[PBEsol on HSE06 geometries] ZnO, silver dopant on a zinc site paired with an indium dopant on a zinc site, charge +1, spin 1/2, about C1 symmetry, nucleus: Zn with 4 O at 1.95 to 1.99 Å, 3.05 Å from the atom with the most spin (remark: the sign means little, as η is near 1): quadrupole coupling eQVzz/h of ⁶⁷Zn = -6.65 MHz
[PBEsol on HSE06 geometries] alpha-Al2O3, carbon dopant on an oxygen site paired with a zinc dopant on an aluminum site, charge +2, spin 1/2, about C1 symmetry, nucleus: Zn with 3 O at 1.85 to 2.13 Å and 1 C at 2.11 Å, part of the defect, 2.11 Å from the atom with the most spin: quadrupole coupling eQVzz/h of ⁶⁷Zn = -28.1 MHz, net spin on the atom (in its Voronoi cell) = 0.052 electrons